Computed values

r2SCAN+U predicts that CrLaO₆Sn (P-31c) has a theoretical density of 5.61 g/cm³.